[r2SCAN+SOC] MgZr2Pt2 (#127), neutral platinum vacancy (V_Pt), 30 atoms per supercell: average DOS within approximately ±0.4 eV of the Fermi level = 0.667 states/eV per atom
[PBEsol] Ni9Al2Ga (P4/mmm): average DOS within approximately ±0.4 eV of the Fermi level = 0.985 states/eV per atom, spin polarization near the Fermi level = -24.07 %, maximum atom-resolved spin moment = 0.242 Bohr magnetons
[HSE06] Ca4MgIn3 (#166), indium-site gallium (Ga_In) (14-fold site), site fraction 1/12: average DOS within approximately ±0.4 eV of the Fermi level = 0.389 states/eV per atom
[HSE06] Ga2SnBi2 (#139): average DOS within approximately ±0.4 eV of the Fermi level = 0.468 states/eV per atom
[PBEsol] Mg3HfZr12 (#123), magnesium-site copper (Cu_Mg) (site 1 of 2), site fraction 1/6: average DOS within approximately ±0.4 eV of the Fermi level = 1.098 states/eV per atom
[PBEsol] ordered PtTe0.75Se1.25 (#6): average DOS within approximately ±0.4 eV of the Fermi level = 0.380 states/eV per atom, PtTe2–PtSe2 mixing energy (Pnma endmembers as reference) = 0.327 meV atom⁻¹
[PBEsol] Ti5Ge3 (#193), titanium-site yttrium (Y_Ti) (15-fold site), site fraction 1/20: average DOS within approximately ±0.4 eV of the Fermi level = 0.732 states/eV per atom
[HSE06] Mg6Sn5Bi (#12), tin-site antimony (Sb_Sn) (site 3 of 3), site fraction 1/10: average DOS within approximately ±0.4 eV of the Fermi level = 0.379 states/eV per atom
[PBEsol] W2CoPt4Cu (Pmmm), Au substituting for Cu, 1 in 4: average DOS within approximately ±0.4 eV of the Fermi level = 1.197 states/eV per atom, total spin magnetic moment of the cell = 0.002 Bohr magnetons, maximum atom-resolved spin moment = 1.357 Bohr magnetons
[PBEsol] C11b Cr2Al (I4/mmm), Ca substituting for Cr, 1 in 18: average DOS within approximately ±0.4 eV of the Fermi level = 0.793 states/eV per atom
[r2SCAN+SOC] Heusler TiNi2Sn, tin-site antimony (Sb_Sn), site fraction 1/8: average DOS within approximately ±0.4 eV of the Fermi level = 0.582 states/eV per atom
[HSE06] Ti2Si3 (#194), titanium-site zirconium (Zr_Ti), site fraction 1/16: average DOS within approximately ±0.4 eV of the Fermi level = 0.369 states/eV per atom
[r2SCAN+rVV10] 1T-titanium diselenide (#164), titanium-site calcium (Ca_Ti), site fraction 1/9 (remark: doubtful: the average over energy may be far from the value at the Fermi level itself, and can even change the other way): average DOS within approximately ±0.4 eV of the Fermi level = 0.267 states/eV per atom
[r2SCAN+rVV10] Co2AlSi2 (#164): average DOS within approximately ±0.4 eV of the Fermi level = 0.322 states/eV per atom
[r2SCAN] TiRhAl5 (P4/mmm), neutral Al vacancy (12-fold site), 28-atom cell: average DOS within approximately ±0.4 eV of the Fermi level = 0.357 states/eV per atom
[BEEF-vdW] Mn2Fe2Pd3Ni (#22): average DOS within approximately ±0.4 eV of the Fermi level = 0.950 states/eV per atom, spin polarization near the Fermi level = -54.16 %, maximum atom-resolved spin moment = 3.588 Bohr magnetons
[MN15-L] cubic Laves phase TaCr2: average DOS within approximately ±0.4 eV of the Fermi level = 0.931 states/eV per atom
[SG4] La3PtSi3 (#2), neutral interstitial platinum (Pt_i), 28 atoms per supercell: average DOS within approximately ±0.4 eV of the Fermi level = 0.679 states/eV per atom
[mBEEF] Mg3ZrCu4 (#166): average DOS within approximately ±0.4 eV of the Fermi level = 0.420 states/eV per atom
[HSE06] HfZr5In6 (#71): average DOS within approximately ±0.4 eV of the Fermi level = 0.496 states/eV per atom
[r2SCAN] MnPt2Sn4 (#166), platinum-site cobalt (Co_Pt), site fraction 1/8: average DOS within approximately ±0.4 eV of the Fermi level = 0.330 states/eV per atom, spin polarization near the Fermi level = 1.04 %, total spin magnetic moment of the cell = 15.3 Bohr magnetons, maximum atom-resolved spin moment = 4.024 Bohr magnetons
[mTASK] La6PtSe5 (#12), lanthanum-site hafnium (Hf_La) (site 1 of 2), site fraction 1/18: average DOS within approximately ±0.4 eV of the Fermi level = 0.462 states/eV per atom
[LDA] ordered Hf0.5Ti0.5Ni2 (#216), nickel-site platinum (Pt_Ni), site fraction 1/16: average DOS within approximately ±0.4 eV of the Fermi level = 1.111 states/eV per atom
[r2SCAN] TaCuAl6 (#123), neutral copper vacancy (V_Cu), 32 atoms per supercell: average DOS within approximately ±0.4 eV of the Fermi level = 0.489 states/eV per atom
[HSE06] Sc3Ir2NiSn3 (#157), neutral tin vacancy (V_Sn), 27 atoms per supercell: average DOS within approximately ±0.4 eV of the Fermi level = 0.314 states/eV per atom
[BEEF-vdW] Ta3CrAl2C2 (P3m1), neutral Cr-on-Al antisite (12-fold site), 32-atom cell: average DOS within approximately ±0.4 eV of the Fermi level = 0.553 states/eV per atom, spin polarization near the Fermi level = 4.00 %, total spin magnetic moment of the cell = 2.41 Bohr magnetons, maximum atom-resolved spin moment = 2.470 Bohr magnetons
[HSE06] La2Rh3PtP4 (#21): average DOS within approximately ±0.4 eV of the Fermi level = 0.396 states/eV per atom
[PBEsol] V6Cr5Al (#12): average DOS within approximately ±0.4 eV of the Fermi level = 0.903 states/eV per atom
[r2SCAN] AuCu5Sn3Bi3 (#156), neutral tin vacancy (V_Sn) (site 2 of 3), 36 atoms per supercell: average DOS within approximately ±0.4 eV of the Fermi level = 0.374 states/eV per atom
[LAK] TiFe4Au (#216) (remark: doubtful): average DOS within approximately ±0.4 eV of the Fermi level = 0.631 states/eV per atom, spin polarization near the Fermi level = -43.04 %, maximum atom-resolved spin moment = 2.729 Bohr magnetons
[rev-vdW-DF2] Sc3Rh2In3 (#189), indium-site aluminum (Al_In), site fraction 1/9: average DOS within approximately ±0.4 eV of the Fermi level = 0.639 states/eV per atom
[PBEsol] PtTe2 (platinum ditelluride) (#164), tellurium-site germanium (Ge_Te), site fraction 1/18: average DOS within approximately ±0.4 eV of the Fermi level = 0.351 states/eV per atom